| Compound | Space group | System | Functional | Result |
|---|---|---|---|---|
| orthorhombic distrontium germanide | Pnma | - | r²SCAN | lattice contribution to the thermal conductivity at 300 K, maximized over direction (Boltzmann equation, r2SCAN functional) 1.26 W/mK; increase in κL from natural abundance to isotopically pure at 300 K in r2SCAN 0.8 % |
| silver magnesium aluminum selenide (AgMg₂AlSe₄) | I4̄2m | - | r²SCAN+rVV10 | bulk elastic modulus 55 GPa |
| calcium indium germanide (Ca₄InGe₄) | C2/c | - | r²SCAN | magnetic moment 0.00 Bohr magnetons per atom |
| BiSc3S6 | P21/m | - | perturbation theory (r²SCAN) | high-frequency dielectric constant ε∞ used in the AMSET calculation 9.2 |
| BiSbTeSe2 | R3m | - | r²SCAN | ΔHf -0.31 eV/atom |
| praseodymium gallium telluride (PrGaTe₂) | Cmcm | (010) surface | r²SCAN+rVV10 | E_vac − EF 4.45 eV |
| MgCdSi₂As₄ | I4̄ | - | r²SCAN | calculated Eg 1.56 eV |
| GaAl3P4 | P-43m | - | time-dependent r²SCAN | main EELS peak energy (TDDFT) 16.6 eV |
| lacunar spinel AlMo₄S₈ | F4̄3m | - | r²SCAN | ρ 4.73 g/cc; energy relative to competing phases -26 meV per atom; cohesive energy Ec 4.83 eV/atom |
| Mg₂Sn₂AsP₃ | C2 | - | an optimally tuned hybrid (PBE-based, with a spin-orbit correction) | calculated difference between the minimum direct gap and the fundamental gap with the optimally tuned hybrid functional 0.00 eV |
| Sc-Fe-Tl compound Sc₆Fe₂Tl | Immm | - | r²SCAN | calculated Eg 0.00 eV |
| iron cobalt gallium silicide (Fe₂Co₄GaSi) | R3̄m | (011̄8) surface | r²SCAN | surface energy per unit area 2.38 J/m2 |